Calculated properties

ScCl₃ (scandium chloride) (space group R3̄) by r2SCAN+rVV10 -> highest Γ-point phonon frequency without LO–TO splitting 358 cm⁻¹, wavenumber of the most intense Raman band in the 120–400 cm⁻¹ region 277 cm⁻¹, absolute Raman efficiency of the dominant line in the 120–400 cm⁻¹ window 201.4 10⁻⁹ per cm and steradian, total Raman scattering efficiency in the 120–400 cm⁻¹ range (excluding LO modes) 410.2 10⁻⁹ per cm and steradian, integrated intensity of the strongest Raman peak between 120 and 400 cm⁻¹ relative to the whole spectrum 45 %
La₂MgZrO₆ (space group C2/m) by r²SCAN -> average volume per atom 13.2 A^3/atom
NpIr₂Si₂ (space group P4/nmm) by r²SCAN -> ρ_calc 13.32 g/cm³, energy relative to competing phases -115 meV per atom, energy of cohesion 6.62 eV/atom, DOS(EF) 0.49 per eV per atom
NdB₆ (neodymium hexaboride) (space group Pm3̄m) by r²SCAN -> highest Γ-point phonon frequency without LO–TO splitting 1292 cm⁻¹, lowest optical phonon frequency 158 cm⁻¹, r.m.s. frequency √⟨ω²⟩ of the vibrational modes 689 cm⁻¹; vs experiment: highest zone-centre phonon = 1274 cm⁻¹ (A1g mode, Raman)
KCl₂F (space group R3m) by HSE06 -> net magnetization 0.00 Bohr magnetons per atom
Bi₂HgSe₂Cl₄ (space group P2₁/c) by r²SCAN -> net magnetization 0.00 Bohr magnetons per atom
RhTeCl (space group Pmmn) by r2SCAN+rVV10 -> ΔHf -0.65 eV/atom
FeOsSi₂ (space group Fm3̄m) by r²SCAN -> ρ_calc 10.81 g/cm³, energy relative to competing phases 117 meV per atom, energy of cohesion 5.79 eV/atom, DOS(EF) 0.10 per eV per atom
Ca₃BiSb (space group R3̄) by r²SCAN -> average volume per atom 38.3 A^3/atom
CsLi₂Cl₃ (space group Imm2) by r²SCAN -> ΔHf -2.14 eV/atom
YbZr₃Ag₂ (space group P4/mmm) by GGA-PBE -> average volume per atom 22.5 A^3/atom
CaIr₂SiP (space group I4mm) by GGA-PBEsol -> ρ_calc 10.08 g/cm³, DOS(EF) 0.30 per eV per atom
ZrICl (space group R3m) by r2SCAN, without spin-orbit coupling -> average electron effective mass 0.70 m₀
LiSCN (lithium thiocyanate) (space group Pmn2₁) by r2SCAN, for one domain at 0 K -> abs(d33) 1.2 pC/N
ThAsS (space group P4/nmm) by phonons alone in PBEsol, at 300 K -> electron mean free path λ (300 K) 8.5 nm
CaAc2ThAs4 (space group P4/mmm) by r²SCAN -> ρ_calc 7.00 g/cm³, energy relative to competing phases 93 meV per atom, energy of cohesion 4.92 eV/atom, DOS(EF) 0.09 per eV per atom
ThTe (thorium monotelluride) (space group P6₃/mmc) by r²SCAN -> net magnetization 0.00 Bohr magnetons per atom
NaCl-type thorium monosulfide by r²SCAN -> net magnetization 0.00 Bohr magnetons per atom
SrNiSb (space group P6̄m2), compare: mixture by RPBE against the same mixture -> E_RPBE(compound) − E_RPBE(competing-phase mixture) 12 meV per atom
Na₄SrSb₂ (space group R3̄m) by r2SCAN+rVV10 -> net magnetization 0.00 Bohr magnetons per atom
Y₂ZnSi₃ (space group P6̄m2) by GGA-PBEsol -> net magnetization 0.00 Bohr magnetons per atom
LaThPbSb (space group R3m) by r²SCAN -> net magnetization 0.00 Bohr magnetons per atom
TaWB₃ (space group Cmcm) by GGA-PBEsol -> calculated energy band gap 0.00 eV
Li₂Pt₃Al₆ (space group P3̄m1), wavelength: 633, thickness: 10 by GGA-PBEsol -> smallest eigenvalue of the plasma frequency tensor 5.58 eV, energy width ΔE of the transparent range above the lowest plasmon resonance 0.00 eV, reflectivity at 633 nm 84 %, plasmonic quality factor −ε1/ε2 at 633 nm 3.41, color coordinate L* 77, redness (a*) 29